Calculated properties

Formula	Space group	experimental value	Functional	Intrinsic resistivity at 300 K [μΩ-cm]
IrSn₂	Fm3̄m, cubic	-	r²SCAN	15.2
HfGeSe	P4/nmm	-	GGA-PBEsol	19.3
Lu3As2Te	Immm	-	r²SCAN	18.9
beta-MgPd₃	-	-	r²SCAN	8.1
HRe₃	P6₃22, hexagonal	-	r²SCAN	20.2
Be₆LiP₆Sc₂	P3̄1m, trigonal	-	r²SCAN	26.8
ThPd2Be2	I4/mmm	-	r²SCAN	22.8
Zr6CoSb2	P-62m	-	GGA-PBEsol	49.4
B₄Hf₃Hg	R3̄m, rhombohedral	-	r²SCAN	22.9
AsCTa₂	P6₃/mmc, hexagonal	-	r²SCAN	16.8
LiRh₂Sn	Fm3̄m, cubic	-	r²SCAN	3.9
B₅Ru₃	P6̄m2, hexagonal	-	r²SCAN	13.3
In₂Ni₃Sb	P6̄m2, hexagonal	-	GGA-PBEsol	10.1
rock-salt zirconium monophosphide	-	-	r²SCAN	26.8
AgLiMg₂	Fm3̄m, cubic	-	r²SCAN	4.8
Al₂GaZr	I4/mmm, tetragonal	-	GGA-PBEsol	10.8
IrLi₄Pt₃	P6̄m2, hexagonal	-	GGA-PBEsol	6.0
In₃Na	Pm3̄m, cubic	-	r²SCAN	11.8
Cu₂KSr₂	P6̄m2, hexagonal	-	r²SCAN	8.6
cubic Laves phase Mo₂Zr	-	-	r²SCAN	13.0
PtCuSn2	P-3m1	-	GGA-PBEsol	9.3
rock-salt ZrN	Fm-3m	resistivity 21 μΩ cm (fcc)	GGA-PBEsol	11.1
GeThZn	P6₃/mmc, hexagonal	-	r²SCAN	23.9
GeNi₂PYb	I4mm, tetragonal	-	r²SCAN	17.8
Hg₃Yb	P6₃/mmc, hexagonal	-	GGA-PBEsol	17.3
Hg₂K	Imma, orthorhombic	-	r²SCAN	56.7
CuSiZr	P4/nmm, tetragonal	-	r²SCAN	11.9
Ca2PdPt	Fm-3m	-	GGA-PBEsol	9.5
Be₃Pt₄	P4/mmm, tetragonal	-	r²SCAN	3.4
AlC₂GeV₄	P6̄m2, hexagonal	-	GGA-PBEsol	16.0
Ir₄LiReZn₂	P6̄m2, hexagonal	-	GGA-PBEsol	15.8
Ni₂P₂Y	I4/mmm, tetragonal	-	GGA-PBEsol	15.8